Computed values

Calculations on LiMnF4 [P21/c, no. 14] with r²SCAN+U yield a spin polarisation of the current along its most favourable direction of 0.0 %, a maximum altermagnetic splitting ΔE_max of 0.00 eV, an avg. altermagnetic splitting ΔE_avg of 0.000 eV and an energy gain of the most stable altermagnetic configuration over the lowest non-altermagnetic one of -2.1 meV per magnetic atom. Calculations on VReBr6 [R3, no. 146] with r²SCAN+U+rVV10 yield a spin polarisation of the current along its most favourable direction of 0.0 %, a maximum altermagnetic splitting ΔE_max of 0.00 eV and an avg. altermagnetic splitting ΔE_avg of 0.000 eV. Calculations on K2CrO3 [Cmcm] with r2SCAN yield a spin polarisation of the current along its most favourable direction of 0.0 %, a maximum altermagnetic splitting ΔE_max of 0.00 eV and an avg. altermagnetic splitting ΔE_avg of 0.000 eV. With r²SCAN+U, we obtain for Na3Mn2Cl8 [C2/c, no. 15] a spin polarisation of the current along its most favourable direction of 0.0 %, a maximum altermagnetic splitting ΔE_max of 0.00 eV, an avg. altermagnetic splitting ΔE_avg of 0.000 eV and an energy gain of the most stable altermagnetic configuration over the lowest non-altermagnetic one of -0.3 meV per magnetic atom. Calculations on MgFe3O2(PO4)2 [P21/m, no. 11] with r²SCAN+U yield a spin polarisation of the current along its most favourable direction of 0.0 %, a maximum altermagnetic splitting ΔE_max of 0.00 eV, an avg. altermagnetic splitting ΔE_avg of 0.000 eV and an energy gain of the most stable altermagnetic configuration over the lowest non-altermagnetic one of -16.6 meV per magnetic atom. With r²SCAN+U+rVV10, we obtain for Rb2VBr4F2 [I4/mmm, no. 139] a spin polarisation of the current along its most favourable direction of 0.0 %, a maximum altermagnetic splitting ΔE_max of 0.00 eV and an avg. altermagnetic splitting ΔE_avg of 0.000 eV. Calculations on Sr2MgIrO6 [I4/m, no. 87] with r2SCAN yield a spin polarisation of the current along its most favourable direction of 0.0 %, a maximum altermagnetic splitting ΔE_max of 0.00 eV, an avg. altermagnetic splitting ΔE_avg of 0.000 eV and an energy gain of the most stable altermagnetic configuration over the lowest non-altermagnetic one of -2.4 meV per magnetic atom. With r²SCAN+U, we obtain for Ag2NiCl4 [Cmmm, no. 65] a spin polarisation of the current along its most favourable direction of 0.0 %, a maximum altermagnetic splitting ΔE_max of 0.00 eV and an avg. altermagnetic splitting ΔE_avg of 0.000 eV. With r²SCAN+U, we obtain for O3-NaVO2 a spin polarisation of the current along its most favourable direction of 0.0 %, a maximum altermagnetic splitting ΔE_max of 0.00 eV and an avg. altermagnetic splitting ΔE_avg of 0.000 eV. With r2SCAN, we obtain for TlCr3V2S8 [Cm, no. 8] a spin polarisation of the current along its most favourable direction of 0.0 %, a maximum altermagnetic splitting ΔE_max of 0.00 eV and an avg. altermagnetic splitting ΔE_avg of 0.000 eV. Calculations on CuMnVO4 [Cmcm, no. 63] with r²SCAN+rVV10 yield a spin polarisation of the current along its most favourable direction of 0.0 %, a maximum altermagnetic splitting ΔE_max of 0.00 eV, an avg. altermagnetic splitting ΔE_avg of 0.000 eV and an energy gain of the most stable altermagnetic configuration over the lowest non-altermagnetic one of -5.3 meV per magnetic atom. Calculations on CsCoCrF6 [Imma, no. 74] with r²SCAN+U yield a spin polarisation of the current along its most favourable direction of 0.0 %, a maximum altermagnetic splitting ΔE_max of 0.00 eV, an avg. altermagnetic splitting ΔE_avg of 0.000 eV and an energy gain of the most stable altermagnetic configuration over the lowest non-altermagnetic one of 0.0 meV per magnetic atom. Calculations on RbMn2AsPo [Cmcm, no. 63] with r2SCAN yield a spin polarisation of the current along its most favourable direction of 0.0 %, a maximum altermagnetic splitting ΔE_max of 0.00 eV, an avg. altermagnetic splitting ΔE_avg of 0.000 eV and an energy gain of the most stable altermagnetic configuration over the lowest non-altermagnetic one of -75.2 meV per magnetic atom. Calculations on Li2FeSiO4 [Pmn21] with r²SCAN+U yield a spin polarisation of the current along its most favourable direction of 0.0 %, a maximum altermagnetic splitting ΔE_max of 0.00 eV, an avg. altermagnetic splitting ΔE_avg of 0.000 eV and an energy gain of the most stable altermagnetic configuration over the lowest non-altermagnetic one of -3.6 meV per magnetic atom. With r²SCAN+U, we obtain for MgFeO2 [P-1, no. 2] a spin polarisation of the current along its most favourable direction of 0.0 %, a maximum altermagnetic splitting ΔE_max of 0.00 eV and an avg. altermagnetic splitting ΔE_avg of 0.000 eV. With r2SCAN, we obtain for NaBiCu2O4 [Fmm2] a spin polarisation of the current along its most favourable direction of 0.0 %, a maximum altermagnetic splitting ΔE_max of 0.00 eV, an avg. altermagnetic splitting ΔE_avg of 0.000 eV and an energy gain of the most stable altermagnetic configuration over the lowest non-altermagnetic one of -3.3 meV per magnetic atom.